pristine Co(0001), reaction [C6H5N]H* + CoCp(CO)2 → [C6H5N]Co(CO)2* + CpH (CoCp(CO)2 = dicarbonyl(cyclopentadienyl)cobalt) at a full inhibitor layer of aniline (bound by aniline → C6H6N* + ½ H2; 2.0 per nm²), less one molecule per cell,, slab cell with a surface area of 1.47 nm²; optB88-vdW//r2SCAN+rVV10 (remark: not checked against measurements; a structure isn't fully relaxed; other bonds change too); reaction energy (from the separated reactants to the separated products): -0.84 eV
bare Ru(0001), reaction SiC4H10* + SiC4H9* + H* → Si2C4H11* + C4H9* at a full inhibitor layer of butylsilane (bound by SiH3(nBu) → SiC4H10* + H2; 6.3 per nm²), 1.57 nm² cell; rev-vdW-DF2//r2SCAN+rVV10 (remark: r2SCAN+rVV10 missed its lab check on layers' densities and losses; the products may lie far above their lowest places); reaction energy (to the adsorbed products): 1.89 eV
bare cubic TaN(100), distorted, reaction Ru(C6H6)(chd) → C12H13Ru* + H* (by C-H scission, on the surface's metal atoms; Ru(C6H6)(chd) = (benzene)(1,3-cyclohexadiene)ruthenium), 1.54 nm² cell; optB88-vdW//r2SCAN+rVV10 (remark: not checked against measurements; a structure isn't fully relaxed; its electronic state is in doubt; the ideal slab's distortion is peculiar to this cell); reaction energy (from the separated reactants to the adsorbed products): -2.12 eV
a-TiO2 (4.1 OH/nm²) after the reaction O-H* + Mo(NMe2)4 → O-Mo(NMe2)3* + HNMe2, reaction Mo(NMe2)3* + H2 → MoH(NMe2)2* + HNMe2, slab cell with a surface area of 1.46 nm²; r2SCAN+rVV10 (remark: not checked against measurements; its electronic state is in doubt; one patch of a glass that a learned potential made; the precursor's own reaction is doubtful); reaction energy (from the separated reactants to the separated products): 1.62 eV; desorption energy of the gaseous product: 1.71 eV
amorphous SiO2 with 4.1 OH per nm², reaction O-H* + Ru(EtCp)2 → O-Ru(EtCp)* + EtCpH (Ru(EtCp)2 = bis(ethylcyclopentadienyl)ruthenium) at a full inhibitor layer of (dimethylamino)dimethyl(3,3,3-trifluoropropyl)silane (bound by SiMe2(C2H4CF3)(NMe2) + H* → SiC5H10F3* + C2H7N; 2.1 per nm²), less one molecule per cell,, 1.45 nm² cell; r2SCAN+rVV10 (remark: not checked against measurements; one patch of a glass that a learned potential made; the slab has a lower form); reaction energy (from the separated reactants to the adsorbed products): 0.28 eV; reaction energy (from the separated reactants to the separated products): 1.77 eV
TiN(100) (clean surface), reaction [CH3O]* + Mo(CO)6 → [CH3O]Mo(CO)5* + CO at a full inhibitor layer of trimethoxy(propyl)silane (bound by Si(nPr)(OMe)3 → SiC5H13O2* + CH3O*; 1.7 per nm²), less one molecule per cell,, slab cell with a surface area of 1.78 nm²; rev-vdW-DF2//r2SCAN+rVV10 (remark: not checked against measurements; other bonds change too); reaction energy (from the separated reactants to the adsorbed products): -1.10 eV; reaction energy (from the separated reactants to the separated products): -0.04 eV
pristine Pt(111), reaction [C2H3O2]* + MoO2Cl2 → Cl* + [C2H3O2]MoO2Cl* at a full inhibitor layer of acetic acid (bound by AcOH → C2H3O2* + ½ H2; 7.2 per nm²), slab cell with a surface area of 1.67 nm²; optB88-vdW//r2SCAN+rVV10 (remark: not checked against measurements; a product has no bond to the surface, and might desorb); reaction energy (from the separated reactants to the adsorbed products): -0.59 eV
disordered RuO2 layer on Ru(0001), with 3.8 OH per nm² (a model of ruthenium's native oxide), reaction [C4H11O3P]* + Ru(tmm)(CO)3 → [C4H11O3P]Ru(tmm)(CO)2* + CO (Ru(tmm)(CO)3 = tricarbonyl(trimethylenemethane)ruthenium) at a full inhibitor layer of butylphosphonic acid (bound by BuPO3H2 + OH* → PC4H10O3* + H2O; 3.8 per nm²), less one molecule per cell,, 1.57 nm² cell; rev-vdW-DF2//r2SCAN+rVV10 (remark: not checked against measurements; its electronic state is in doubt; one patch of a glass that a learned potential made; the reference layer relaxed to a lower form); reaction energy (from the separated reactants to the adsorbed products): 0.98 eV
hydroxylated w-ZnO(0001) with 5.6 bridging OH nm⁻², reaction O-H* + HfCl4 → O-HfCl3* + HCl at a full inhibitor layer of butanethiol (bound by BuSH + OH* → C4H9S* + H2O; 5.5 per nm²), less one molecule per cell,, slab cell with a surface area of 1.44 nm²; HSE06-D3(BJ)//r2SCAN+rVV10 (remark: not checked against measurements; other bonds change too; the polar slab has an unscreened field); reaction energy (from the separated reactants to the separated products): -0.23 eV
pristine Mo(110), reaction C4H11OSi* → CH3* + C3H8OSi* at a full inhibitor layer of methoxytrimethylsilane (bound by SiMe3(OMe) → SiC4H11O* + ½ H2; 2.6 per nm²), slab cell with a surface area of 1.54 nm²; rev-vdW-DF2//r2SCAN+rVV10 (remark: r2SCAN+rVV10 missed its lab check on layers' densities and losses; other bonds change too; the products may lie far above their lowest places); reaction energy (to the adsorbed products): 0.07 eV
a-Si3N4 with 4.3 F/nm² and 4.3 NH/nm², reaction F* + Hf(MeCp)2Me(OMe) → OMe* + Hf(MeCp)2MeF (Hf(MeCp)2Me(OMe) = methoxo(methyl)bis(methylcyclopentadienyl)hafnium), slab cell with a surface area of 1.16 nm²; rev-vdW-DF2//r2SCAN+rVV10 (remark: not checked against measurements; its edge-sharing tetrahedra may be unusually reactive; one patch of a glass that a learned potential made; the slab has a lower form); reaction energy (from the separated reactants to the adsorbed products): -1.05 eV; reaction energy (from the separated reactants to the separated products): -0.27 eV; desorption energy of the gaseous product: 0.78 eV
clean (001) surface of C54-TiSi2, reaction C2H3O2* + H2 → AcOH + H* at a full inhibitor layer of acetic acid (bound by AcOH → C2H3O2* + H*; 3.2 per nm²), slab cell with a surface area of 1.57 nm²; rev-vdW-DF2//r2SCAN+rVV10 (remark: r2SCAN+rVV10 missed its lab check on layers' densities and losses; other bonds change too; the slab has a lower form); reaction energy (from the separated reactants to the adsorbed products): 0.66 eV; reaction energy (from the separated reactants to the separated products): 1.49 eV; desorption energy of the gaseous product: 0.83 eV